isolated Mn adatom at the A-type step (square microfacet) of Rh(111) by DFT (PBEsol) (remark: the same calculation in r2SCAN+rVV10 missed its lab check on barriers) -> E_a for hopping on the upper terrace 0.139 eV, activation energy for adatom hopping along the foot of the step 0.480 eV, step-descent barrier by hopping, from the upper step edge 0.498 eV, ES barrier for descent by hopping, E_saddle(step) − E_saddle(terrace) 0.514 eV, push-out barrier for step descent, from the upper edge 0.614 eV, Schwoebel barrier for exchange at the step edge (descent saddle less terrace saddle) 0.630 eV
a single Ni adatom at an A step (with a square microfacet) of Cu(111) by r2SCAN+rVV10 (remark: this method missed its lab check on barriers) -> E_a for hopping on the upper terrace 0.062 eV, activation energy for adatom hopping along the foot of the step 0.417 eV, step-descent barrier by hopping, from the upper step edge 0.639 eV, ES barrier for descent by hopping, E_saddle(step) − E_saddle(terrace) 0.582 eV, push-out barrier for step descent, from the upper edge 0.353 eV, Schwoebel barrier for exchange at the step edge (descent saddle less terrace saddle) 0.295 eV